Formula, Space group, Functional, Crystal density [g/cm^3], E_hull (compound itself excluded from the hull) [meV atom⁻¹], Cohesive energy [eV per atom], Total density of states (TDOS) at EF [per eV per atom]
cubic SrW3, Pm-3n, r²SCAN, 14.05, 1714, 4.71, 1.10